Formula & Symmetry & Functional & Remark & ΔE$_{mix}$ vs. P63/mmc LaAuSi and P63/mmc LaAgSi [meV atom⁻¹] \\
\hline
La$_{4}$Ag$_{3}$AuSi$_{4}$ & Imm2, no. 44 & DFT-PBEsol & doubtful: the cell and its end members may not have kept one structure & 1.746 \\